Calculated properties

gas-phase reaction ZnHPh → ZnH + Ph / a collision-limit estimate on PBE0-D3(BJ) (remark: not checked against measurements) / upper limit of log10 k∞ (k∞ in s⁻¹) at 200 °C: -18.5 / upper limit of log10 k∞ (k∞ in s⁻¹) at 300 °C: -12.2 / upper limit of log10 k∞ (k∞ in s⁻¹) at 400 °C: -7.8
near-interface W_Ga plus H in an a-SiO2/a-InGaZnO4 stack, in the amorphous InGaZnO4, 6.1 Å away from interface 1 / HSE (remark: one site in one model; the passivant doesn't stay bonded at the defect) / net spin polarization N↑ − N↓ in charge state +4: 0.00 μ_B